First-principles data

With r²SCAN+rVV10, we obtain for the (100) surface of La2NiSb (Pnma) a surface energy of 1.04 J/m2.
With r²SCAN+rVV10, we obtain for the monoclinic ZnCu2SiTe2Se2 (100) surface (C2, monoclinic) (remark: may be polar) a surface energy of 0.83 J/m2.
Calculations on the Nb4SiC3 MAX phase (20-21) surface with r2SCAN yield a surface energy of 2.21 J/m2.
Calculations on the monoclinic AlMnCl6 (11-1) surface (C2, monoclinic) with r²SCAN+rVV10 yield a surface energy of 0.23 J/m2.
With r2SCAN, we obtain for the hexagonal Zn4CdS5 (21-30) surface (P63mc, hexagonal) a surface energy of 0.44 J/m2.
Calculations on the tetragonal MnPrGe (001) surface (P4/nmm, tetragonal) with r2SCAN yield a surface energy of 0.86 J/m2.
Calculations on the rhombohedral SrBa2TeO6 (10-11) surface (R-3, rhombohedral) with r2SCAN (remark: perhaps lowered by a distortion) yield a surface energy of 1.08 J/m2.
Calculations on the cubic FeCo2Si (211) surface (Fm-3m, cubic) with r2SCAN yield a surface energy of 2.66 J/m2.
Calculations on the triclinic Sn6FeLa17O36 (100) surface (P1, triclinic) with r2SCAN (remark: may be polar) yield a surface energy of 0.78 J/m2.
Calculations on the monoclinic Mo7Nb3 (010) surface (C2/m, monoclinic) with r²SCAN+rVV10 yield a surface energy of 3.22 J/m2.
Calculations on the (010) surface of ScGe2 (Cmcm) with PBEsol yield a surface energy of 1.34 J/m2.
Calculations on the tetragonal GaAgPd2 (001) surface (P4/mmm, tetragonal) with r2SCAN yield a surface energy of 1.24 J/m2.
Calculations on the (110) surface of Pb2SnO4 (P42/mbc) with r2SCAN yield a surface energy of 0.35 J/m2.
Calculations on the (131) surface of Sc3SiSe2 (C2/c) with r2SCAN yield a surface energy of 0.67 J/m2.
With r²SCAN+rVV10, we obtain for the (10-2) surface of GeTeSe (P21/m) a surface energy of 0.29 J/m2.
Calculations on the triclinic Ir7PtN16 (11-1) surface (P1, triclinic) with r2SCAN yield a surface energy of 0.98 J/m2.